Computed values

According to r²SCAN, C on O's site in rutile SnO2 (P42/mnm) (remark: C_O(+4) may not be converged; the host may rearrange around C_O(+4)) has an E(4+/2+) - E_VBM of 0.50 eV. At the r²SCAN level, a (010)-oriented Fe₅Pt surface (Cmmm, #65) (terminated by 2 Fe over 2 Fe) shows an electron work function of 3.71 eV. At the HSE06 level, ThBrCl3 (Cmcm) shows a calculated 1L band gap of 4.31 eV. At the HSE06 level, the S–Cl complex (S_Si–Clᵢ) in silicon (Si) shows an E_bind (positive means attraction) for EF at the VBM of 0.57 eV, an E_bind (positive means attraction) for EF at midgap of 1.68 eV, an E_bind (positive means attraction) for EF at the CBM of 2.10 eV and an E_bind (positive means attraction) for neutral defects of 2.10 eV.